Calculated properties

formula & system & theory & calculated gap between the filled and empty levels at Γ (in a periodic sheet of 92 atoms) [eV] \\
\hline
one CO$_2$ molecule on free-standing monolayer h-BN with a 13-atom hole of the three rings about one B, singly H-terminated at all 9 rim atoms & at the transition state for passing through & HSE06-D3(BJ) on r²SCAN+rVV10 geometries & 5.34 \\